1. ScBi2S4I (space group P4/mmm): r2SCAN meta-GGA calculated band-gap energy 0.0 eV
2. cubic lead selenide (PbSe) (space group Fm3̄m), at the lattice parameters of SnSe: CHGNet 0.3.0 (machine-learned potential) incompressibility 60 GPa; vs lab value: unstrained PbSe (cubic, Fm-3m): bulk modulus 47.7 GPa (from single-crystal elastic constants)
3. orthorhombic lead zirconium titanium oxide (Pb₂ZrTiO₆) (space group Pmm2), [100], [001] shear strain component = +1.12%: DFT (PBE) elastic strain energy -0.074 meV per atom, τ_shear -0.036 GPa
4. rhombohedral lithium bismuth telluride (LiBiTe₂) (space group R3m): PET-MAD-S 1.6 (machine-learned potential) c11 24.99 GPa, c12 30.67 GPa, c13 14.41 GPa, c33 19.37 GPa, c44 7.15 GPa